First-principles data

crystal  system  method  remark  E_seg (best site, relative to the matching site in bulk TiSi2, negative if bound) [eV]
Mn on Ti sites of the (101) twin boundary in the C54 polymorph of TiSi2  1.24 solute atoms per nm², axes named a < b < c  RPBE  not checked against measurements  -0.10